{"formula": "amorphous In-Ga-Zn-O (In:Ga:Zn = 1:4:1)", "case": "O atom (bonded to 3 Ga and 1 Zn; 2.92 Å from the defect) at interstitial H (charge +1; as a hydroxyl; nearest metals Zn at 2.5 Å, Ga at 2.5 Å, Ga at 2.6 Å, Zn at 2.6 Å and Ga at 2.7 Å)", "xc": "LAK on r2SCAN geometries", "remark": "such values missed their lab check; a learned potential made the glass", "¹⁷O quadrupolar coupling constant C_Q [MHz]": 3.70}
{"formula": "amorphous Ga-Zn oxide (Ga:Zn = 2:1)", "case": "O atom (bonded to 2 Ga and 1 Zn; 2.95 Å from the defect) at an O vacancy holding two H (charge 0; as two H on metals; the missing O was bonded to 2 Ga and 1 Zn; nearest metals Ga at 1.7 Å, Ga at 1.9 Å, Zn at 2.0 Å, Zn at 3.0 Å and Ga at 3.1 Å)", "xc": "r2SCAN", "remark": "such values missed their lab check; a learned potential made the glass", "¹⁷O quadrupolar coupling constant C_Q [MHz]": 5.36, "quadrupole asymmetry parameter η": 0.79}
{"formula": "amorphous In-Ga-Zn-O (In:Ga:Zn = 3:2:1)", "case": "O atom (bonded to 1 In, 1 Ga and 2 Zn at 1.87 to 2.10 Å), defect-free, quenched sample 8", "xc": "HSE06 on r2SCAN geometries", "remark": "such values missed their lab check; a learned potential made the glass", "¹⁷O quadrupolar coupling constant C_Q [MHz]": 1.57}
{"formula": "amorphous ternary oxide containing gallium and zinc in a mole ratio of 1 to 5", "case": "O atom (bonded to 4 Zn; 2.78 Å from the defect) at an O vacancy holding two H (charge 0; as two H on metals; the missing O was bonded to 4 Zn; nearest metals Zn at 1.6 Å, Zn at 2.1 Å, Zn at 2.1 Å, Zn at 2.7 Å and Zn at 3.5 Å)", "xc": "LAK on r2SCAN geometries", "remark": "such values missed their lab check; a learned potential made the glass; includes a lasting rearrangement of the glass", "¹⁷O quadrupolar coupling constant C_Q [MHz]": -1.13}
{"formula": "amorphous ternary oxide containing gallium and zinc in a mole ratio of 1 to 2", "case": "O atom (bonded to 2 Ga and 1 Zn; 3.24 Å from the defect) at an O vacancy holding two H (charge 0; as two H on metals; the missing O was bonded to 1 Ga and 3 Zn; nearest metals Ga at 1.8 Å, Zn at 2.1 Å, Zn at 2.2 Å, Zn at 3.1 Å and Zn at 3.2 Å)", "xc": "HSE06 on r2SCAN geometries", "remark": "such values missed their lab check; a learned potential made the glass; includes a lasting rearrangement of the glass", "¹⁷O quadrupolar coupling constant C_Q [MHz]": 5.95}
{"formula": "amorphous ternary oxide containing indium and zinc in a mole ratio of 1 to 2", "case": "O atom (bonded to 3 In; 3.75 Å from the defect) at interstitial H (charge -1; as a hydroxyl; nearest metals Zn at 2.4 Å, Zn at 2.5 Å, Zn at 2.5 Å, Zn at 2.5 Å and In at 3.1 Å)", "xc": "HSE06 on r2SCAN geometries", "remark": "such values missed their lab check; a learned potential made the glass; it may ionize in a larger cell; metals trap two of the electrons, and in HSE06 such forms are almost never as stable as charge +1; includes a lasting rearrangement of the glass", "¹⁷O quadrupolar coupling constant C_Q [MHz]": 3.52}
{"formula": "low-density a-InGaZnO₄ (ρ = 4.75 g/cm³)", "case": "O atom (bonded to 1 In and 3 Zn; 2.73 Å from the defect) at two interstitial H from a split H2 (charge 0; as one H on metal and a hydroxyl; the metals nearest to either H are Zn at 1.9 Å, In at 1.9 Å, Ga at 2.4 Å, In at 2.5 Å and Zn at 3.2 Å)", "xc": "r2SCAN", "remark": "such values missed their lab check; a learned potential made the glass; the sign means little, as η is near 1", "¹⁷O quadrupolar coupling constant C_Q [MHz]": 1.52, "quadrupole asymmetry parameter η": 0.90}
{"formula": "amorphous In-Ga-Zn-O (In:Ga:Zn = 3:1:1)", "case": "O atom (bonded to 1 In, 1 Ga and 1 Zn at 1.82 to 2.13 Å), defect-free, quenched sample 8", "xc": "r2SCAN", "remark": "such values missed their lab check; a learned potential made the glass", "¹⁷O quadrupolar coupling constant C_Q [MHz]": 4.40, "quadrupole asymmetry parameter η": 0.76}
{"formula": "amorphous ternary oxide containing indium and gallium in a mole ratio of 1 to 5", "case": "O atom (neighbours Ga at 1.90 Å (which has 4 O), Ga at 1.98 Å (4 O), Ga at 2.01 Å (4 O); 1.87 Å from the defect) at an O vacancy (charge +2; the missing O was bonded to 3 Ga; nearest metals Ga at 1.8 Å, Ga at 1.9 Å, Ga at 3.3 Å, Ga at 3.5 Å and Ga at 3.6 Å)", "xc": "HSE06 on r2SCAN geometries", "remark": "such values missed their lab check; a learned potential made the glass; includes a lasting rearrangement of the glass", "¹⁷O quadrupolar coupling constant C_Q [MHz]": 7.73, "quadrupole asymmetry parameter η": 0.33}
{"formula": "amorphous ternary oxide containing indium and gallium in a mole ratio of 3 to 1", "case": "O atom (bonded to 3 In; 1.70 Å from the defect) at interstitial H (charge -1; as a hydroxyl; nearest metals In at 2.6 Å, In at 2.6 Å, In at 3.0 Å, In at 3.0 Å and Ga at 3.2 Å)", "xc": "HSE06 on r2SCAN geometries", "remark": "such values missed their lab check; a learned potential made the glass; it may ionize in a larger cell; metals trap two of the electrons, and in HSE06 such forms are almost never as stable as charge +1; includes a lasting rearrangement of the glass", "¹⁷O quadrupolar coupling constant C_Q [MHz]": 3.52}
{"formula": "In₂O₃ in the amorphous phase", "case": "O atom (bonded to 4 In; 3.20 Å from the defect) at an O vacancy (charge +2; the missing O was bonded to 4 In; nearest metals In at 2.4 Å, In at 2.4 Å, In at 2.4 Å, In at 2.5 Å and In at 3.1 Å)", "xc": "r2SCAN", "remark": "such values missed their lab check; a learned potential made the glass", "¹⁷O quadrupolar coupling constant C_Q [MHz]": 3.40, "quadrupole asymmetry parameter η": 0.14}
{"formula": "Ga₂O₃ in the amorphous phase", "case": "O atom (bonded to 3 Ga; 3.88 Å from the defect) at interstitial H (charge -1; as a hydroxyl; nearest metals Ga at 2.5 Å, Ga at 2.6 Å, Ga at 2.9 Å, Ga at 3.2 Å and Ga at 3.2 Å)", "xc": "HSE06 on r2SCAN geometries", "remark": "such values missed their lab check; a learned potential made the glass; it may ionize in a larger cell; metals trap two of the electrons", "¹⁷O quadrupolar coupling constant C_Q [MHz]": 3.95}
{"formula": "amorphous ternary oxide containing indium and gallium in a mole ratio of 1 to 2", "case": "O atom (bonded to 3 In and 1 Ga at 1.98 to 2.50 Å), defect-free, quenched sample 7", "xc": "HSE06 on r2SCAN geometries", "remark": "such values missed their lab check; a learned potential made the glass", "¹⁷O quadrupolar coupling constant C_Q [MHz]": 4.14}
{"formula": "amorphous ternary oxide containing gallium and zinc in a mole ratio of 1 to 1", "case": "O atom (bonded to 2 Ga and 1 Zn; 3.21 Å from the defect) at an O vacancy holding one H (charge -1; as H on metal; the missing O was bonded to 2 Ga and 2 Zn; nearest metals Ga at 1.1 Å, Ga at 1.7 Å, Zn at 2.3 Å, Zn at 2.4 Å and Zn at 3.5 Å)", "xc": "LAK on r2SCAN geometries", "remark": "such values missed their lab check; a learned potential made the glass; metals trap two of the electrons", "¹⁷O quadrupolar coupling constant C_Q [MHz]": 5.22}
{"formula": "amorphous In-Ga-Zn-O (In:Ga:Zn = 10:1:1)", "case": "O atom (bonded to 2 In and 1 Zn; to 3 In and 1 Zn without the defect; 3.85 Å from the defect) at an O vacancy (charge 0; the missing O was bonded to 3 In; nearest metals In at 2.1 Å, In at 2.2 Å, In at 2.8 Å, In at 3.6 Å and In at 3.6 Å)", "xc": "r2SCAN", "remark": "such values missed their lab check; a learned potential made the glass; it may ionize in a larger cell; includes a lasting rearrangement of the glass", "¹⁷O quadrupolar coupling constant C_Q [MHz]": 4.14, "quadrupole asymmetry parameter η": 0.41}
{"formula": "amorphous ternary oxide containing indium and zinc in a mole ratio of 2 to 1", "case": "O atom (bonded to 3 In at 2.02 to 2.13 Å), defect-free, quenched sample 7", "xc": "r2SCAN", "remark": "such values missed their lab check; a learned potential made the glass", "¹⁷O quadrupolar coupling constant C_Q [MHz]": 4.17, "quadrupole asymmetry parameter η": 0.78}
{"formula": "amorphous ternary oxide containing indium and gallium in a mole ratio of 2 to 1", "case": "O atom (bonded to 2 In and 1 Ga; 3.34 Å from the defect) at interstitial H (charge +1; as a hydroxyl; nearest metals Ga at 2.3 Å, In at 2.4 Å, Ga at 2.6 Å, In at 3.0 Å and In at 3.4 Å)", "xc": "HSE06 on r2SCAN geometries", "remark": "such values missed their lab check; a learned potential made the glass", "¹⁷O quadrupolar coupling constant C_Q [MHz]": 4.84}
{"formula": "amorphous In-Ga-Zn-O (In:Ga:Zn = 4:1:1)", "case": "O atom (neighbours Zn at 2.03 Å (which has 5 O), In at 2.05 Å (4 O), In at 2.11 Å (4 O); 2.75 Å from the defect) at an O vacancy holding two H (charge 0; as two H on metals; the missing O was bonded to 4 In; nearest metals In at 2.1 Å, In at 2.2 Å, In at 2.3 Å, In at 2.4 Å and Ga at 3.2 Å)", "xc": "HSE06 on r2SCAN geometries", "remark": "such values missed their lab check; a learned potential made the glass", "¹⁷O quadrupolar coupling constant C_Q [MHz]": 6.12, "quadrupole asymmetry parameter η": 0.33}
{"formula": "amorphous In-Ga-Zn-O (In:Ga:Zn = 2:1:3)", "case": "O atom (bonded to 1 In and 3 Zn at 1.93 to 2.19 Å), defect-free, quenched sample 7", "xc": "r2SCAN", "remark": "such values missed their lab check; a learned potential made the glass", "¹⁷O quadrupolar coupling constant C_Q [MHz]": -1.99, "quadrupole asymmetry parameter η": 0.20}
{"formula": "amorphous In-Ga-Zn-O (In:Ga:Zn = 1:2:1)", "case": "O atom (bonded to 2 Ga and 1 Zn; 3.78 Å from the defect) at interstitial H (charge -1; as a hydroxyl; nearest metals Zn at 2.3 Å, Ga at 2.6 Å, In at 2.7 Å, In at 2.7 Å and In at 2.8 Å)", "xc": "LAK on r2SCAN geometries", "remark": "such values missed their lab check; a learned potential made the glass; metals trap two of the electrons, and in HSE06 such forms are almost never as stable as charge +1; includes a lasting rearrangement of the glass", "¹⁷O quadrupolar coupling constant C_Q [MHz]": 5.79}
{"formula": "amorphous In-Zn oxide (In:Zn = 1:1)", "case": "O atom (bonded to 1 In and 3 Zn; 3.16 Å from the defect) at interstitial H (charge -1; as H on metal; nearest metals In at 1.8 Å, Zn at 2.6 Å, In at 3.1 Å, Zn at 3.1 Å and Zn at 3.1 Å)", "xc": "r2SCAN", "remark": "such values missed their lab check; a learned potential made the glass; usually not the lowest form at this charge", "¹⁷O quadrupolar coupling constant C_Q [MHz]": -2.68, "quadrupole asymmetry parameter η": 0.21}
{"formula": "amorphous Ga-Zn oxide (Ga:Zn = 5:1)", "case": "O atom (bonded to 2 Ga and 1 Zn at 1.86 to 1.87 Å), defect-free, quenched sample 7", "xc": "HSE06 on r2SCAN geometries", "remark": "such values missed their lab check; a learned potential made the glass", "¹⁷O quadrupolar coupling constant C_Q [MHz]": 6.21}
{"formula": "amorphous In-Ga-Zn-O (In:Ga:Zn = 1:3:6)", "case": "O atom (bonded to 1 Ga and 3 Zn; 3.04 Å from the defect) at an O vacancy with one H 2.5 Å away (charge -1; as H on metal; the missing O was bonded to 1 Ga and 2 Zn; the metals nearest to the vacant site are Zn at 1.3 Å, Ga at 1.7 Å, Ga at 2.8 Å, Zn at 2.9 Å and Zn at 3.4 Å)", "xc": "LAK on r2SCAN geometries", "remark": "such values missed their lab check; a learned potential made the glass; metals trap two of the electrons, and in HSE06 such forms are almost never as stable as charge +1; the sign means little, as η is near 1", "¹⁷O quadrupolar coupling constant C_Q [MHz]": 2.74}
{"formula": "amorphous ternary oxide containing indium and gallium in a mole ratio of 1 to 1", "case": "O atom (bonded to 1 In and 2 Ga; 2.85 Å from the defect) at an O vacancy (charge 0; the missing O was bonded to 3 In and 1 Ga; nearest metals Ga at 1.6 Å, In at 2.1 Å, In at 2.6 Å, In at 2.6 Å and Ga at 3.6 Å)", "xc": "r2SCAN", "remark": "such values missed their lab check; a learned potential made the glass", "¹⁷O quadrupolar coupling constant C_Q [MHz]": 6.14, "quadrupole asymmetry parameter η": 0.32}
{"formula": "amorphous ternary oxide containing indium and zinc in a mole ratio of 5 to 1", "case": "O atom (bonded to 4 In at 2.07 to 2.46 Å), defect-free, quenched sample 7", "xc": "r2SCAN", "remark": "such values missed their lab check; a learned potential made the glass", "¹⁷O quadrupolar coupling constant C_Q [MHz]": 3.37, "quadrupole asymmetry parameter η": 0.28}
{"formula": "amorphous In-Ga-Zn oxide (In:Ga:Zn = 1:1:2)", "case": "O atom (bonded to 4 Zn; 3.10 Å from the defect) at an O vacancy holding two H (charge 0; as two H on metals; the missing O was bonded to 1 In, 1 Ga and 2 Zn; nearest metals In at 2.1 Å, Zn at 2.1 Å, Zn at 2.1 Å, Ga at 2.5 Å and Zn at 3.4 Å)", "xc": "LAK on r2SCAN geometries", "remark": "such values missed their lab check; a learned potential made the glass", "¹⁷O quadrupolar coupling constant C_Q [MHz]": -0.99}
{"formula": "amorphous In-Ga-Zn-O (In:Ga:Zn = 2:1:2)", "case": "O atom (bonded to 1 In, 1 Ga and 2 Zn at 1.84 to 2.21 Å), defect-free, quenched sample 6", "xc": "r2SCAN", "remark": "such values missed their lab check; a learned potential made the glass", "¹⁷O quadrupolar coupling constant C_Q [MHz]": -2.33, "quadrupole asymmetry parameter η": 0.11}
{"formula": "amorphous In-Ga-Zn oxide (In:Ga:Zn = 1:1:4)", "case": "O atom (bonded to 1 In and 3 Zn; 3.47 Å from the defect) at an O vacancy with one H 4.2 Å away (charge -1; as H on metal; the missing O was bonded to 1 In and 3 Zn; the metals nearest to the vacant site are Ga at 1.5 Å, In at 1.8 Å, Zn at 2.5 Å, Zn at 2.6 Å and Zn at 3.3 Å)", "xc": "LAK on r2SCAN geometries", "remark": "such values missed their lab check; a learned potential made the glass; metals trap two of the electrons, and in HSE06 such forms are almost never as stable as charge +1", "¹⁷O quadrupolar coupling constant C_Q [MHz]": -1.67}
{"formula": "amorphous ternary oxide containing indium and zinc in a mole ratio of 1 to 3", "case": "O atom (bonded to 3 In and 1 Zn at 1.92 to 2.28 Å), defect-free, quenched sample 7", "xc": "HSE06 on r2SCAN geometries", "remark": "such values missed their lab check; a learned potential made the glass", "¹⁷O quadrupolar coupling constant C_Q [MHz]": -1.85}
{"formula": "amorphous In-Ga-Zn-O (In:Ga:Zn = 2:3:1)", "case": "O atom (bonded to 1 In and 2 Ga; 2.65 Å from the defect) at interstitial H (charge -1; as a hydroxyl; nearest metals In at 2.6 Å, Ga at 2.6 Å, In at 2.7 Å, Ga at 2.8 Å and In at 2.8 Å)", "xc": "r2SCAN", "remark": "such values missed their lab check; a learned potential made the glass; metals trap two of the electrons, and in HSE06 such forms are almost never as stable as charge +1; includes a lasting rearrangement of the glass", "¹⁷O quadrupolar coupling constant C_Q [MHz]": 5.47, "quadrupole asymmetry parameter η": 0.34}